First-principles data

Experimentally, AlNi (Pm-3m) has a = 2.887 Å (B2). With DFT-LDA, we obtain for CsCl-type AlNi a lattice parameter a of 2.832 Å.